Calculated properties

An F atom (in F3Sn; bonded to Sn; accepting an H bond from O; one of 3 alike) of reacted SnF4 (split into F3HOSn (with OH from the slab, on O) and F (on Al)) on hydroxylated α-Al2O3(0001) slab carrying 15.3 bridging OH groups per square nanometer of surface (adsorbate coverage of 0.73 per nm²) was studied in r2SCAN+rVV10 (remark: other products may be lower), where its bond length F-Sn equals 1.92 Å, its hydrogen-bond length from H to its acceptor (accepted from O) equals 2.09 Å and its height above the adsorbate-free surface's top heavy atom equals 2.6 Å.

Within r2SCAN+rVV10, a surface F atom (bonded to 2 Sn; 0.8 Å below the surface's top heavy atom; one of 6 alike) of rutile SnO2 (110) surface after fluorination (4.7 × 10¹⁴ terminal and 4.7 × 10¹⁴ bridging F atoms/cm²) is found to have a bond length F-Sn of 2.08 Å.